Simulation summary

novgorodovaite (CaCH2O3Cl) was studied in HSE06@PBE, where its computed energy band gap equals 5.3 eV.
Within PBE, Pb2LaIrO6 in R-3, no. 148 is found to have a computed energy band gap of 0.0 eV.
Mg2AgSn2 in I41/amd, no. 141 (+1.5% (100) biaxial strain) was studied in PBEsol, where its computed energy band gap equals 0.0 eV.
Within HSE06@PBE, Sr2HfSnO6 in I4/m, no. 87 (-3% (001) biaxial strain) is found to have a computed energy band gap of 6.4 eV.
TaNbO5 in P21/m, no. 11 (+0.8% (001) biaxial strain) was studied in HSE06@PBE, where its computed energy band gap equals 4.1 eV.
WMo2N3 in C2/m, no. 12 was studied in PBE, where its computed energy band gap equals 0.0 eV.
Ga3ScO6 in R3 (on the lattice of Ga3AlO6) was studied in PW91, where its computed energy band gap equals 3.9 eV.
La2WMoN6 in Pmm2, no. 25 (uniaxial [010] strain of +2.4%) was studied in PBE, where its computed energy band gap equals 0.0 eV.
Ni3GeSi in Cmcm was studied in PBEsol, where its computed energy band gap equals 0.0 eV.
SnSi5C6 in Cm, no. 8 (uniaxial [001] strain of +1.5%) was studied in TPSS, where its computed energy band gap equals 1.8 eV.
Within PBEsol, Ga2AlAs2Sb in Cm, no. 8 (sheared by +0.75% between the [001] and [010] axes) (remark: doubtful: the gap is so narrow that the bands may be crossed or inverted) is found to have a computed energy band gap of 0.0 eV.
Within PBEsol, Pb3Tl2O5F2 in I4/mmm, no. 139 (constrained to the Pb3In2O5F2 lattice) is found to have a computed energy band gap of 0.4 eV.
Within PBE, rhombohedral In2O3 is found to have a computed energy band gap of 1.1 eV. Experiment gives it an optical gap of 3.7 eV (corundum (α)).
Ge2CO2 in I-4m2 was studied in HSE06@PBE, where its computed energy band gap equals 2.7 eV.
Within HSE06@PBE, Hf3ZrO8 in I-42m, no. 121 (+3% (100) biaxial strain) is found to have a computed energy band gap of 6.2 eV.
Zr2PbSiO8 in I-4m2, no. 119 (uniaxial [001] strain of +1.6%) was studied in vdW-DF-cx, where its computed energy band gap equals 2.1 eV.